formula  system  method  remark  initial-state contribution to the Zn 1s binding energy shift from the average over Zn atoms in the defect-free film [eV]  Zn 1s binding energy shift without final-state effects, relative to the same atom in the absence of the defect [eV]
a-InGaZnO4 (cooling rate 270 K/ps)  Zn atom (bonded to 4 O; 3.35 Å from the defect) at interstitial H (charge -1; as H on metal; nearest metals Zn at 1.6 Å, Ga at 2.4 Å, Ga at 2.6 Å, Zn at 3.3 Å and Zn at 3.4 Å)  DFT (r2SCAN)  not checked against measurements; a learned potential made the glass; usually not the lowest form at this charge; includes a lasting rearrangement of the glass; without the cell's charged background, about 0.2 eV higher per unit of positive charge; with the core hole its sign may differ  0.19  0.17